compound; case; functional; remark; total IR int. of their str. modes (before step, out-of-plane E-field) [km/mol]
α-cristobalite SiO₂(101) slab bearing 4.9 single silanols (≡Si-OH) per square nanometer of surface; those unreacted O-H bonds that were held in place (4 per cell) around the step O-HfCl3* + H2O → O-HfCl2(OH)* + HCl (earlier: HfCl4 binds at O-H and loses Cl as HCl), 1.6 nm² per periodic cell; finite-field PBEsol; "not checked against measurements; each bond is taken as a local mode"; 161